Simulation summary

[RPBE on r2SCAN+rVV10 geometries] short-circuited W(110)/Pca2_1-Hf₀.₅Zr₀.₅O₂(001)/W(110) heterostructure, 8-cation-plane ordered-alloy film, bcc W electrodes strained to the film's in-plane lattice, abrupt monodomain model, P referenced to cubic fluorite, top electrode's interfacial plane replaced by Ta, polarization directed toward the top interface (remark: not checked against measurements): out-of-plane electric field E_film (negative if opposed to the polarization P) = -0.4 MV/cm